Simulation summary

Crystal	Space group	Functional	Optical dielectric constant (real part, 633 nm)	Absorptive part ε$_{2}$ of the complex permittivity for 633 nm light
SrLaMgIn	P4mm	r2SCAN	-5.8	17
Ba2RuRhSi2	P-4m2	r2SCAN+rVV10	1.0	7.5
MoTa$_{6}$	R$\bar{3}$m	r2SCAN	-0.57	13
CaMg$_{7}$Ni$_{5}$	Imm2	r2SCAN	-7.1	15
BaLaNi$_{2}$P$_{2}$	P$\bar{3}$m1	r2SCAN	1.0	9.1
Yb2Pb	P63/mmc	r2SCAN	11	21
VCrIrAl	F-43m	r2SCAN	21	21
RhZnIn	P-62m	r2SCAN	-5.5	20
Ba5Sn3	I4/mcm	r2SCAN	5.0	16
Ba$_{3}$Bi$_{4}$Sc$_{2}$	C2/m	r2SCAN+rVV10	11	8.8
Mn2Co3Zn3	Pmmm	r2SCAN	-5.2	22
Al$_{4}$Pt$_{3}$SiY$_{2}$	P$\bar{4}$m2	r2SCAN	-3.7	17
Ca$_{2}$Ge$_{3}$Pt$_{4}$Ti	P$\bar{4}$m2	r2SCAN	4.7	18
Ga$_{3}$PdSn$_{4}$Sr$_{2}$	P$\bar{4}$m2	r2SCAN	-1.5	22
Au$_{4}$Si$_{3}$Y$_{2}$Zn	P$\bar{4}$m2	r2SCAN	4.3	13
MgPd$_{3}$Sr$_{2}$Zn$_{4}$	P$\bar{4}$m2	r2SCAN	-13	11
lautite (AsCuS)	Pnma	r2SCAN	13	6.8
AgPd6Se8	R-3	r2SCAN	-1.4	19
Ag4In	I4/m	r2SCAN	-14	6.9
AuMnZn$_{4}$	P6/mmm	r2SCAN	-3.8	23
Ca3ScRh8	R3m	r2SCAN	-18	22
AgAu$_{2}$Zn$_{8}$	Immm	r2SCAN	-21	19
Y2SnAs	R-3m, rhombohedral	r2SCAN+rVV10	2.9	10
BIrRh$_{2}$Zr	P4/mmm	r2SCAN	13	13
CuNiTiZn	F$\bar{4}$3m	r2SCAN	9.3	21
CrRu4Ga3	I4/mmm	r2SCAN	4.1	21
PtScZn$_{2}$	Pmmn	r2SCAN	2.9	26
CaGa$_{3}$Ir	I4mm	r2SCAN	-15	17
Ni$_{2}$Te$_{3}$	R$\bar{3}$c	r2SCAN	-12	20
CaMgIn	Pnma	r2SCAN	-10	22
In$_{2}$LaMg$_{2}$Zn$_{2}$	R$\bar{3}$m	r2SCAN	1.1	28
Ca$_{3}$Ge$_{4}$Ir$_{4}$	I$\bar{4}$3m	r2SCAN	2.6	10